Calculated properties

DFT (PBEsol) gives rhombohedral CaCu3GeO12Si3 (space group No. 148) a longitudinal speed of sound in a polycrystal of 9.106 km/s, a transverse speed of sound in a polycrystal of 5.342 km/s and an elastic Debye temperature of 859.5 K.

DFT (PBEsol) predicts that Mg2Zn3SSe4 (space group P1) has a longitudinal speed of sound in a polycrystal of 4.585 km/s, a transverse speed of sound in a polycrystal of 2.290 km/s and an elastic Debye temperature of 268.4 K.

DFT (r2SCAN) gives monoclinic BC3FeMn3 (space group No. 6) a longitudinal speed of sound in a polycrystal of 7.117 km/s, a transverse speed of sound in a polycrystal of 4.070 km/s and an elastic Debye temperature of 653.6 K.

DFT (PBEsol) predicts that Ca4Cd3Ag (space group Im-3m) has a longitudinal speed of sound in a polycrystal of 3.560 km/s, a transverse speed of sound in a polycrystal of 1.919 km/s and an elastic Debye temperature of 214.9 K.

hybrid DFT (HSE06) predicts that orthorhombic Cu4LaSi4Y (space group No. 65) has a longitudinal speed of sound in a polycrystal of 6.021 km/s, a transverse speed of sound in a polycrystal of 3.620 km/s and an elastic Debye temperature of 468.6 K.

DFT (PBEsol) gives tetragonal ordered Al2Sn0.5Si0.5Se (space group No. 82) a longitudinal speed of sound in a polycrystal of 5.200 km/s, a transverse speed of sound in a polycrystal of 2.824 km/s and an elastic Debye temperature of 321.0 K.

MACE-MPA-0 (machine-learned potential) predicts that monoclinic ordered In0.5Ga0.5Al2NP2 (space group No. 8) has a longitudinal speed of sound in a polycrystal of 6.786 km/s, a transverse speed of sound in a polycrystal of 3.590 km/s and an elastic Debye temperature of 458.0 K.

DFT (PBEsol) gives monoclinic Li3Lu3SSe5 (space group No. 8) a longitudinal speed of sound in a polycrystal of 3.745 km/s, a transverse speed of sound in a polycrystal of 2.217 km/s and an elastic Debye temperature of 265.4 K.

DFT (PBEsol) predicts that RuCo2Cu (space group I-4m2) (remark: doubtful) has a longitudinal speed of sound in a polycrystal of 6.078 km/s, a transverse speed of sound in a polycrystal of 3.305 km/s and an elastic Debye temperature of 490.5 K.

DFT (PBEsol) gives tetragonal FeNbRu2 (space group No. 123) a longitudinal speed of sound in a polycrystal of 5.992 km/s, a transverse speed of sound in a polycrystal of 3.027 km/s and an elastic Debye temperature of 417.6 K.

DFT (PBEsol) gives FeIr2 (space group P-3m1) a longitudinal speed of sound in a polycrystal of 5.508 km/s, a transverse speed of sound in a polycrystal of 3.226 km/s and an elastic Debye temperature of 450.6 K.

DFT (r2SCAN) predicts that monoclinic Al3As5GaIn3P2 (space group No. 8) has a longitudinal speed of sound in a polycrystal of 5.194 km/s, a transverse speed of sound in a polycrystal of 2.942 km/s and an elastic Debye temperature of 336.1 K.

DFT (PBEsol) predicts that Ag10Zn2AsP (space group I4/mmm) has a longitudinal speed of sound in a polycrystal of 3.844 km/s, a transverse speed of sound in a polycrystal of 1.691 km/s and an elastic Debye temperature of 220.1 K.

MACE-MPA-0 (machine-learned potential) gives cubic CrH6K3 (space group No. 225) a longitudinal speed of sound in a polycrystal of 5.361 km/s, a transverse speed of sound in a polycrystal of 3.124 km/s and an elastic Debye temperature of 417.8 K.

DFT (r2SCAN) gives monoclinic ordered Sn1.5Si0.5GeN4 (space group No. 8) a longitudinal speed of sound in a polycrystal of 7.585 km/s, a transverse speed of sound in a polycrystal of 4.398 km/s and an elastic Debye temperature of 648.0 K.

DFT (PBEsol) gives monoclinic Ag3Pd2Sn (space group No. 5) a longitudinal speed of sound in a polycrystal of 4.120 km/s, a transverse speed of sound in a polycrystal of 1.844 km/s and an elastic Debye temperature of 243.0 K.

hybrid DFT (HSE06) predicts that tetragonal IrMn2PtSn2 (space group No. 115) has a longitudinal speed of sound in a polycrystal of 3.906 km/s, a transverse speed of sound in a polycrystal of 1.704 km/s and an elastic Debye temperature of 210.9 K.

EAM (force field) gives FeW3 (space group Fm-3m) a longitudinal speed of sound in a polycrystal of 4.984 km/s, a transverse speed of sound in a polycrystal of 2.723 km/s and an elastic Debye temperature of 367.6 K.

DFT (PBEsol) gives monoclinic Al2Co2Ni3 (space group No. 12) a longitudinal speed of sound in a polycrystal of 6.293 km/s, a transverse speed of sound in a polycrystal of 3.207 km/s and an elastic Debye temperature of 479.5 K.

DFT (PBEsol) gives YLu3Si4 (space group Cm) a longitudinal speed of sound in a polycrystal of 5.091 km/s, a transverse speed of sound in a polycrystal of 3.075 km/s and an elastic Debye temperature of 374.2 K.

MACE-MPA-0 (machine-learned potential) gives cubic BaInSr (space group No. 216) a longitudinal speed of sound in a polycrystal of 2.074 km/s, a transverse speed of sound in a polycrystal of 0.954 km/s and an elastic Debye temperature of 88.36 K.

SevenNet-l3i5+D3(BJ) (machine-learned potential) predicts that triclinic ordered Al0.625In0.25Ga0.125Sb0.5As0.5 (space group No. 1) has a longitudinal speed of sound in a polycrystal of 4.008 km/s, a transverse speed of sound in a polycrystal of 1.728 km/s and an elastic Debye temperature of 192.5 K.

hybrid DFT (HSE06) gives orthorhombic AlCuPdPt (space group No. 69) a longitudinal speed of sound in a polycrystal of 4.793 km/s, a transverse speed of sound in a polycrystal of 2.368 km/s and an elastic Debye temperature of 330.6 K.